First-principles data

PET-OMAD-S (machine-learned potential) predicts that NbAgSi$_2$ (space group P4/nmm, #129) (remark: without LO-TO splitting) has a highest zone-center phonon frequency of 336 cm-1. HSE predicts that defect chalcopyrite zinc indium selenide (biaxially strained by +2.25% in the (001) plane, cell otherwise fixed) has a computed smallest direct gap of 1.911 eV. Experimentally, unstrained ZnIn2Se4 (thiogallate, I-4) has a smallest direct gap of 1.82 eV (300 K, optical). PET-OMAD-S (machine-learned potential) gives Ga$_5$P$_2$As$_2$Sb (space group I$\bar{4}$m2, #119) an elastic constant C44 of 47.05 GPa. SevenNet-0 (machine-learned potential) gives ScBN$_2$ (space group R$\bar{3}$m, #166) a formation energy of -0.35 eV/atom.